Computed values

| compound | case | method | result |
|---|---|---|---|
| gaseous MnI(CO)2 | name: dicarbonyliodomanganese | ωB97X-D3(BJ) | Mn–I interatomic distance 2.511 Å; distance from the manganese centre to a ligand carbon atom 2.030 Å; θ(C–Mn–C) 100 deg; C-Mn-I bond angle 130 deg |
| gaseous MnI | - | PBE0-D3(BJ) | Mn-L bond length (L bound through I) 2.593 Å; IAO partial charge of the central Mn atom 0.74 e; Bader charge of the central Mn atom 0.62 e |